At the r2SCAN+rVV10 level, melt-quenched amorphous 66.7TiO2-24GeO2-9.3Nb2O5 (mol%) (remark: a learned potential made the glass) shows a mass per unit volume of 4.06 g cm⁻³. At the r2SCAN+rVV10 level, amorphous Sb37S63 (remark: a learned potential made the glass) shows a mass per unit volume of 4.00 g cm⁻³. At the r2SCAN level, a-Co80B11Si9 (remark: a learned potential made the glass; some cells are partly ordered) shows a mass per unit volume of 8.20 g cm⁻³. According to r2SCAN, a-Fe43Co34B15Ta8 (remark: a learned potential made the glass) has a mass per unit volume of 9.05 g cm⁻³. At the r2SCAN+rVV10 level, melt-quenched amorphous 57HfO2-43BaO (mol%) (remark: a learned potential made the glass) shows a mass per unit volume of 7.23 g cm⁻³. At the r2SCAN level, amorphous Co68P16Fe10Ta6 (remark: a learned potential made the glass) shows a density (d) of 8.940 g cm⁻³, a mean coordination number of 12.11, an average bond length d_avg of 2.530 Å and a formation energy of -0.092 eV per atom. At the r2SCAN+rVV10 level, melt-quenched amorphous Si27Sb8As7Se58 (remark: a learned potential made the glass) shows a density (d) of 3.729 g cm⁻³, a Young's modulus E of 16.853 GPa, a mean coordination number of 2.687, an average bond length d_avg of 2.366 Å and a formation energy of -0.308 eV per atom. According to r2SCAN+rVV10, amorphous Zn79Ge21 oxide (remark: a learned potential made the glass) has a mass per unit volume of 5.24 g cm⁻³.